- amorphous HfO2 with 6.7 OH per nm² after the reaction O-H* + CoCp2 → O-Co(C5H5)* + CpH, reaction Co(C5H5)* + H2 → CoH(C5H5)* + H* (with that H on an atom that held the fragment), 1.19 nm² cell: r²SCAN+rVV10 (remark: one patch of a glass that a learned potential made; the precursor's own reaction is doubtful; the reference surface relaxed to a lower form) partial charge of the reacting O atom at the transition state from Bader analysis -1.29 e, partial charge of the reacting Co atom at the transition state from Bader analysis 0.88 e
- clean Ru(10-10), MoF6 adsorbed, 0.92 nm² cell: r²SCAN+rVV10 (remark: r2SCAN+rVV10's magnetism here may be an artefact) adsorption energy of the intact molecule, negative when bound -3.35 eV
- methylated amorphous SiO2 (a model of SiOCH), with 2.8 Si-CH3 and 1.4 OH per nm², carrying the product of O-H* + Mo(PhEt)2 → O-Mo(PhEt)(PhEt·H)*, reaction Mo(PhEt)(PhEt·H)* + H2 → Mo(PhEt·H)(H2)* + PhEt (with the co-reactant's H-H bond parted), 1.45 nm² cell, gas at 10 Pa: transition-state theory on HSE06-D3(BJ)//r²SCAN+rVV10 (remark: not checked against measurements; a lower path may exist; an approximate top, which may be no true saddle; its electronic state is in doubt; one patch of a glass that a learned potential made; the precursor's own reaction is doubtful; the slab may have a lower form; with estimated vibrations) log k (base 10, k in s⁻¹) for the surface reaction from the adsorbed state at 250 °C 0.3
- clean W(110), reaction Si(OH)(OtBu)3 → Si(OtBu)3* + OH* (Si(OH)(OtBu)3 = tris(tert-butoxy)(hydroxy)silane) at a full inhibitor layer of aniline (bound by aniline → C6H6N* + ½ H2; 2.7 per nm²), 1.48 nm² cell: rev-vdW-DF2//r²SCAN+rVV10 (remark: not checked against measurements; from a constrained structure, not a true saddle) ΔETS (vs. separated reactants) 0.84 eV, surface reaction barrier starting from the adsorbed state 1.79 eV, ETS(inhibited) − ETS(uninhibited), each at its best site 2.35 eV
- pristine TiN(100), reaction Ru(tmm)(CO)3 → Ru(tmm)(CO)2* + CO* (Ru(tmm)(CO)3 = tricarbonyl(trimethylenemethane)ruthenium) at a full inhibitor layer of dichlorodimethylsilane (bound by SiMe2Cl2 → SiC2H6Cl* + Cl*; 1.7 per nm²), less one molecule per cell,, 1.78 nm² cell: rev-vdW-DF2//r²SCAN+rVV10 (remark: not checked against measurements; from a constrained structure, not a true saddle) ΔETS (vs. separated reactants) 0.13 eV, ETS(inhibited) − ETS(uninhibited), each at its best site 0.42 eV
- clean Cu(111), reaction [C4H7O2]* + HfCl4 → Cl* + [C4H7O2]HfCl3* at a full inhibitor layer of butanoic acid (bound by nPrCOOH → C4H7O2* + ½ H2; 6.1 per nm²), less one molecule per cell,, 1.48 nm² cell: r²SCAN+rVV10 interatomic distance between the reacting hafnium and oxygen atoms at the transition state 2.40 Å, interatomic distance between the reacting hafnium and chlorine atoms at the transition state 3.18 Å, interatomic distance between the reacting chlorine and copper atoms at the transition state 2.59 Å
- amorphous Al2O3 with 7.2 OH per nm², reaction O-H* + MoCl5 → O-MoCl4* + HCl at a full inhibitor layer of phenylphosphonic acid (bound by PhPO3H2 + OH* → PC6H6O3* + H2O; 3.6 per nm²), 1.11 nm² cell: rev-vdW-DF2//r²SCAN+rVV10 (remark: not checked against measurements; one patch of a glass that a learned potential made; other bonds change too; the slab has a lower form) E(adsorbed products) − E(separated reactants) 2.11 eV, reaction energy to the fully separated products, referenced to the separated reactants 2.14 eV